Simulation summary

t-Hf0.5Zr0.5O2:Nd (P42/nmc) with 18.8% Nd on the cation sublattice and 4.69% charge-compensating V_O on the O sublattice, stress-free, one quasi-random Hf13Zr13Nd6O61 cell by LDA (remark: not checked against measurements; the tetragonal cell is distorted, and is tetragonal only on average; nearer to cubic than to tetragonal; 4f levels left out) => calculated bandgap (counting any defect levels) 3.6 eV